Calculations on Co incorporated on the Zr sublattice (Co_{Zr}) in monoclinic ZrO2 (P21/c, #14) (charge +1, spin 2, about C1 symmetry, nucleus: Zr with 7 O at 2.04 to 2.28 Å, 3.15 Å from the atom with the most spin) with HSE (remark: hardly checked against measurements for such a metal; a lower, rearranged state exists; the ground state is unsure; the isotropic part is numerically unsure by about 3 MHz; the isotropic part lacks core polarization) yield a principal ⁹¹Zr hyperfine value (smallest in size) of -1.79 MHz, a principal ⁹¹Zr hyperfine value (middle in size) of -2.50 MHz and a principal ⁹¹Zr hyperfine value (largest in size) of -4.30 MHz.